Simulation summary

We ran PBEsol ΔSCF on r2SCAN+rVV10 geometries on a surface Cu atom (bonded to 2 H and 9 Cu; 0.1 Å above the adsorbate-free surface's top heavy atom; one of 2 alike) beside reacted H2 (split into 2 × H (on Cu)) on adsorbate-free Cu (111) facet (coverage 1.14 × 10¹⁴ cm⁻²) (remark: other products may be lower) and found that its core-level Cu 2p3/2 binding energy (from the Fermi level, calibrated to one measured line) is 932.77 eV and its core-level Cu 2p3/2 binding-energy shift (relative to the substrate's own line) is -0.04 eV.